formula  system  method  remark  net GPC (Ru, 300 °C) [atoms/nm²]
Ru thermal ALD on Ru(10-11) with Ru(TMM)(CO)3 as the precursor and HCOOH as the co-reactant  doses: 10 Pa for 2 s then 100 Pa for 10 s, with 5 s purges, tmm: trimethylenemethane  a mean-field microkinetic model on RPBE//rev-vdW-DF2 (worse than guessing on published processes)  this model missed its lab check; the model has no sink for the precursor's carbon, so any that stays limits growth; no growth of Ru, with solid C favoured; that may be false, as this functional puts deposition too far uphill; not yet steady  0.012